{"compound": "an antiparallel bilayer of GaSe-type AlSe on GaSe in AbbA BaaB stacking", "system": "sites lettered from the bottom, anions in capitals, strained to a common lattice", "method": "r²SCAN+rVV10", "remark": "not checked against measurements", "spacing of the atomic planes bounding the van der Waals gap [Å]": 3.358, "potential step (top vacuum minus bottom vacuum) [mV]": 27.5, "interlayer C-mode frequency (rigid-layer approximation) [cm^-1]": 13.4, "LB mode frequency (rigid-layer approximation) [cm^-1]": 27.2, "net electron gain of the top layer from the bottom layer [×10¹² cm⁻²]": -0.65}
{"compound": "AbC AbC-stacked ZrSSe/ZrS2 heterobilayer with ZrSSe on top, ordered S-Zr-Se from the bottom", "system": "stacking listed bottom to top, anions in uppercase, layers strained to a common in-plane lattice constant", "method": "DFT-LDA", "remark": "not checked against measurements", "spacing of the atomic planes bounding the van der Waals gap [Å]": 2.766, "potential step (top vacuum minus bottom vacuum) [mV]": -38.9, "interlayer C-mode frequency (rigid-layer approximation) [cm^-1]": 20.8, "LB mode frequency (rigid-layer approximation) [cm^-1]": 43.4}
{"compound": "two-layer CdCl2 slab with parallel orientation and AbC-AbC stacking order", "system": "stacking notation starts at the bottom, capitals mark anions", "method": "r²SCAN+rVV10", "spacing of the atomic planes bounding the van der Waals gap [Å]": 2.980, "interlayer C-mode frequency (rigid-layer approximation) [cm^-1]": 16.4, "LB mode frequency (rigid-layer approximation) [cm^-1]": 31.4}